| Formula | Case | Theory | Remark | Result |
|---|---|---|---|---|
| the reaction C2H5* → C2H4* + H* on Si-terminated ZrSi2(021) (axes c < a < b) | - | harmonic transition-state theory on rev-vdW-DF2 | this method missed its lab check on barriers | log10(k_f/s⁻¹) at 200 °C -2.4; log10(k_f/s⁻¹) at 300 °C 0.2; log10(k_f/s⁻¹) at 400 °C 2.1; log10 of the reverse reaction rate per site in s⁻¹ at unit coverages and 300 °C 2.1 |
| AlN(0001) with 3/4 ML NH₂ and 1/4 ML NH₃ on the top-layer Al atoms | reaction N-H* + Hf(NO3)4 → N-Hf(NO3)3* + HNO3, at a gas pressure of 10 Pa, in a 1.00 nm² simulation cell | transition-state theory on r2SCAN+rVV10 | this method missed its lab check on sticking probabilities; a higher saddle may lie on the way; an upper limit; the polar slab has an unscreened field | log10 of the reaction probability per surface collision at 250 °C -16.4 |
| freestanding polar orthorhombic (Pmn2_1) HfO₂ (101) slab with 6 cation layers | positive termination with F⁻ attached, negative termination with O substituted by F, 1 of each per 26 Å² in-plane cell, indices in the 3.4 × 5.1 × 3.8 Å basis | one-shot HSE06 on r2SCAN+rVV10 orbitals and geometries | not checked against measurements; includes the effect of the field from its faces' net charge; it may have no barrier to the lower form; rough, as the bare film leaves this phase; only metastable | per-pair energy of placing charges on the bare film's surfaces by reaction with HF and elimination of H₂O (negative means energetically favourable) 0.137 eV |
| aqueous conversion of [WO2(C3H3O4)(OH)(H2O)] (distorted octahedral, singlet, ligand bound by 2 carboxyl O, protonated at carboxyl O) to [WO2(C3H3O4)(OH)(H2O)] (octahedral, singlet, ligand bound by 2 carboxyl O, protonated at carboxyl O) | ligand, in any protonation state: malonate | LC-ωPBE-D3(BJ)/SMD//B3LYP-D4 with no outer waters | not checked against measurements | standard Gibbs free energy change at 25 °C 11.9 kJ mol⁻¹ |
| the reaction acac* + O* → CH3C(O)CHC(CH2)O* + OH* on Co(0001) | acac: acetylacetonate | optB88-vdW//rev-vdW-DF2 | the same calculation in rev-vdW-DF2 missed its lab check; the barrier may be too low, as DFT didn't follow the whole path | activation barrier from reactants adsorbed at infinite separation 1.10 eV |
| gas-phase bond fission of SiF₃O yielding SiOF₂ + F | - | r2SCAN-D4//ωB97X-D3(BJ) | not checked against measurements | ΔE_diss(0 K) 4.30 eV |
| Ru(0001) at a terrace loading of 6.0 Cl/nm² | etch step *RuCl2 + *Cl → RuCl3(g) (the Ru is an adatom, and takes Cl from the terrace), periodic surface cell, 1.01 nm² in area | RPBE//r2SCAN+rVV10 | not checked against measurements; the product is barely a minimum | ΔE to the adsorbed final state, prior to desorption 0.11 eV |
| antipolar orthorhombic (Pbca) Hf0.5Zr0.5O2 with Dy on 18.8% of the cation sites and compensating vacancies on 4.69% of the O sites | stress-free, one quasi-random Hf13Zr13Dy6O61 cell | r2SCAN | not checked against measurements; the antipolar phase is strongly distorted; a more distorted form of the stress-free antipolar phase is lower | smallest pseudocubic lattice constant 5.115 angstrom; intermediate edge length of the pseudocubic cell 5.162 angstrom; length of the longest pseudocubic cell edge 5.237 angstrom |
| pristine Pt(111) | one impact of a neutral 14.3 eV Xe atom, incident axis tilted 45° from the surface normal, two top-layer Pt atoms 0.44 and 1.89 Å off axis, slab T = 0 K | PBEsol molecular dynamics | not checked against measurements; one trajectory, not a mean | number of broken bonds remaining in the slab 0.00 |
| aqueous reaction with reactants H₃PO₄ and SiH₂(OSiH₃)₂ and products P(O)(OH)₂(OSiH₂OSiH₃) and SiH₃(OH) | undissociated solutes at 1 mol L⁻¹ in pure water, no explicit solvent molecules | ωB97M-V/C-PCM//B3LYP-D4 | checked against only a few measurements | Δ_rG(25 °C) 13.8 kJ mol⁻¹ |
| aqueous reaction with reactants Si(NH₂)₂(NHSiH₃)₂ and H₂O and products SiH₃(NH₂) and Si(OH)(NH₂)₂(NHSiH₃) | undissociated solutes at 1 mol L⁻¹ in pure water, no explicit solvent molecules | ωB97M-V/C-PCM//B3LYP-D4 | checked against only a few measurements | Δ_rG(25 °C) -44.4 kJ mol⁻¹ |
| a Si dangling bond (backed by three N) near the interface of Si3N4 on the polar faces of Al0.25Ga0.75N | 5.1 Å into the amorphous Si3N4 from interface 2, the N face, (000-1), of Al0.25Ga0.75N against Si3N4, total charge 0, reaction: Si• + HF → Si-F + H | HSE06 | one path at one site in one model; the start was held apart, and is no minimum; the path dips below its start; not checked against measurements | reaction energy (negative = exothermic) -0.29 eV |
| amorphous WO₃ with 4.1 OH/nm² (model of the native oxide on W) | reaction O-H* + Hf(NMe2)4 → O-Hf(NMe2)3* + HNMe2 (Hf(NMe2)4 = tetrakis(dimethylamido)hafnium) at a full inhibitor layer of trimethoxy(propyl)silane (bound by Si(nPr)(OMe)3 + H* → SiC5H13O2* + CH4O; 2.0 per nm²), less one molecule per cell,, 1.46 nm² of surface per supercell | r2SCAN+rVV10 | not checked against measurements; one patch of a glass that a learned potential made | energy change of reaction from isolated reactants to adsorbed products -2.17 eV; E(separated products) − E(separated reactants) -1.52 eV |
| cyclo[C(CH₂CH₃)(SiI₃)CHCHCHCH]* decomposition to adsorbed ethylcyclopentadienyl and SiI₃* over Si-terminated CoSi₂(111) | - | harmonic transition-state theory on optB88-vdW//rev-vdW-DF2 | the same calculation in rev-vdW-DF2 missed its lab check on barriers | log10(k_f/s⁻¹) at 200 °C 3.2; log10(k_f/s⁻¹) at 300 °C 4.8; log10(k_f/s⁻¹) at 400 °C 5.9; log10 of the reverse reaction rate per site in s⁻¹ at unit coverages and 300 °C -4.7; log10 of the reactive uptake coefficient per gas-surface collision at T = 300 °C -5.7 |
| polar dissociation of an isolated InHCl₂ molecule to InCl₂⁺ and H⁻ by electron impact | - | PBE0-D3(BJ)//ωB97X-D3(BJ) | not checked against measurements | thermochemical threshold at 0 K 10.27 eV |
| pristine NiSi(010) in the Pnma setting with b as the smallest lattice parameter | surface Si atom (bonded to 4 Ni and Si, and to F of the adsorbate; 0.1 Å above the adsorbate-free surface's top heavy atom; one of 2 alike) beside reacted XeF2 (split into Xe (on Ni) and 2 × F (on Si)), 0.89 nm⁻² coverage | r2SCAN+rVV10 | the thin slab distorts; the surface is metastable, as it has a lower form; other products may be lower | d_min(Si–Ni) 2.28 angstrom; Si-Ni bond length (max) 2.44 angstrom; d_Si-Si 2.47 angstrom; Si–F bond length to the adsorbate 1.61 angstrom |
| F-covered Si(100)-p(2×1) with all dimers doubly occupied (one F per dimer Si) | F atom (bonded to Si of the surface; one of 2 alike) of reacted F2 (split into 2 × F (on Si)), 0.85 nm⁻² coverage | r2SCAN+rVV10 | other products may be lower | adsorbate–substrate bond distance d(F–Si) 1.58 angstrom; vertical offset Δz from the highest non-H atom of the pre-adsorption surface -0.1 angstrom |
| gaseous Zr(NMe2)3 | name: tris(dimethylamido)zirconium | r2SCAN-D4//ωB97X-D3(BJ) | not checked against measurements; more diffuse functions might bind the anion more | EA (adiabatic) 0.06 eV; negative-ion vertical detachment energy 0.03 eV |
| monoclinic ZrO₂(-111), hydroxylated (4.5 bridging OH per nm²) | reaction O-H* + HfCl4 → O-HfCl3* + HCl, 1.33 nm² of surface per supercell | ωB97M-V//r2SCAN+rVV10 | r2SCAN+rVV10 missed its lab check on barriers; a higher saddle may lie on the way; an unconfirmed saddle; the saddle covers only part of the step; the saddle may be that of another motion | ΔE_TS (vs. separated reactants) -2.41 eV |
| pristine W(110) | reaction C4H12NSi* + H2 → C4H13NSi + H* at a full inhibitor layer of bis(dimethylamino)dimethylsilane (bound by SiMe2(NMe2)2 → SiC4H12N* + C2H6N*; 1.3 per nm²), 1.48 nm² of surface per supercell | rev-vdW-DF2//r2SCAN+rVV10 | r2SCAN+rVV10 missed its lab check on layers' densities and losses | E(separated products) − E(separated reactants) 1.40 eV |
| aqueous Si-Cl scission on post-halogen-etch Si (Si(SiH₃)₃-Cl cluster) with F⁻ as the attacking species | plus 6 explicit H2O, etchant conc. 1 M, proceeding associatively | ωB97M-V/C-PCM//B3LYP-D4 | this method missed its lab check; rough, as its top isn't a saddle | Gibbs free energy of activation ΔG‡ at 25 °C for the greatest climb from the reactants or any previously reached minimum 38.3 kJ mol⁻¹; base-10 logarithm of the per-bond Eyring rate in s⁻¹ at 25 °C and an etchant concentration of 1 mol L⁻¹ 6.1 |
| a-In–Ga–Zn–O with cation ratio In:Ga:Zn = 10:1:1 | O atom (bonded to 3 In and 1 Ga at 1.86 to 2.32 Å), melt-quench model no. 1, without defects | r2SCAN with semicore states | such values missed their lab check; a learned potential made the glass | electric quadrupole coupling constant C_Q of the O-17 nucleus -2.56 MHz |
| a-SiO₂ with an OH site density of 4.1 sites/nm² | reaction O-[C4H12NSi]* + AlMe3 → O-AlMe2* + [C4H12NSi]Me (AlMe3 = trimethylaluminium) at a full inhibitor layer of bis(dimethylamino)dimethylsilane (bound by SiMe2(NMe2)2 + H* → SiC4H12N* + C2H7N; 2.1 per nm²), less one molecule per cell,, 1.45 nm² of surface per supercell | ωB97M-V//r2SCAN+rVV10 | not checked against measurements; one patch of a glass that a learned potential made; the reference layer relaxed to a lower form; the slab has a lower form | ΔE_TS (vs. separated reactants) 0.89 eV; activation barrier from the adsorbed state 2.06 eV; energy change of reaction from isolated reactants to adsorbed products -0.83 eV; E(separated products) − E(separated reactants) 0.15 eV |
| h-BN monolayer, free-standing, with a 21.8° tilt grain boundary of 5- and 7-membered rings with like-atom B-B bonds, and one Ag atom | landing site when arriving from above | r2SCAN+rVV10 | - | Bader effective charge of Ag, positive for electron loss 0.03 e; atomic moment of silver by Hirshfeld analysis 0.64 Bohr magnetons; total spin moment M_tot 1 Bohr magnetons; nearest-neighbour Ag–B distance 2.41 angstrom |
| a-SiCN:H with 21 at.% H (modeled as Si₄₆N₃₂C₂₆H₂₈) | one HF molecule, at the bottleneck of one cell, ring of 10 Si, 4 C and 6 N atoms, centered 2.23 Å from the nearest atom of the unperturbed glass, shortest contact H–H 2.03 Å | r2SCAN+rVV10 | not checked against measurements; the glass is a bond-switching model; for the intact gas, which may also react with the glass | E_a for permeation (highest transition state on the easiest route through the glass vs. the free gas) -0.33 eV; diffusion activation energy E_D (maximum along the most favourable pathway through the glass, measured from the most stable site) 0.62 eV; ZPE correction to the activation energy of permeation 0.04 eV |
| Cu vacancy in the (210) surface of fcc Cu | bulk-truncated surface | PBEsol | not checked against measurements; this ideal face wouldn't be stable in equilibrium | formation energy, with the bulk as the reference state 0.06 eV |
| gas-phase reaction CH3N(CH3)CHCH2 → CH3NCHCH2 + CH3 | - | CCSD(T)//PBE0-D3(BJ) | - | reaction enthalpy at 298 K 285.1 kJ mol⁻¹ |
| interstitial Se inside the layer of free-standing Janus 2H-MoSSe monolayer | - | r2SCAN+rVV10 | - | thermodynamically stable charge state with the Fermi level at mid-gap 0.00 e |
| gaseous Zn(CH2)(CH3) | - | ωB97X-D3(BJ) | - | permanent electric dipole moment (μ) 0.07 D |
| cyclo[CH(SiH)CHCHCHCH]* ⟶ (Cp)* + SiH* on Mo₃Si(110) with Si termination | - | harmonic transition-state theory on RPBE//rev-vdW-DF2 | - | log10(k_f/s⁻¹) at 200 °C 3.3; log10(k_f/s⁻¹) at 300 °C 4.9; log10(k_f/s⁻¹) at 400 °C 6.1; log10 of the reverse reaction rate per site in s⁻¹ at unit coverages and 300 °C 6.4 |
| aqueous cleavage of the P-O bond of [PH(O)2-OPH(O)2]²⁻ by water | in neat water with 3 additional explicit waters, associative route | r2SCAN-D4/SMD//B3LYP-D4 | this method missed its lab check; continuum solvation is poor at so high a charge | Gibbs free energy of the reactant complex relative to the separated reactants at 25 °C -9.2 kJ mol⁻¹; Gibbs free energy of the first transition state (P-O bond formation and 2 H transfers) relative to the separated reactants at 25 °C 115.0 kJ mol⁻¹; ΔG(INT) vs. separated reactants (adduct, 25 °C) 92.8 kJ mol⁻¹; ΔG of the product complex vs. separated reactants (25 °C) -36.7 kJ mol⁻¹ |
| Pca2₁ ZrO₂ with 6.25% Cd on cation sites, compensated by vacancies on 3.12% of O sites | no applied stress, one SQS realization with cell contents Zr₃₀Cd₂O₆₂ | r2SCAN+rVV10 | - | average Bader charge of Cd 1.32 e; average Bader charge of Zr 2.68 e; average Bader charge of O -1.34 e |